First-principles data

bixbyite yttrium(III) oxide, Ni incorporated on the Y sublattice, charge 0, spin 1/2, on the Y site with 6 O at a mean 2.28 Å, about Ci symmetry, nucleus: Y with 6 O at 2.24 to 2.34 Å, 3.4 Å from the atom with the most spin, mean of 2 alike by DD-PBE0 on HSE06 geometries (remark: hardly checked against measurements for such a metal; the isotropic part lacks core polarization) → ⁸⁹Y Fermi contact coupling a_iso -1.11 MHz, A_dip(⁸⁹Y) (A∥ = A_iso + 2A_dip) 0.20 MHz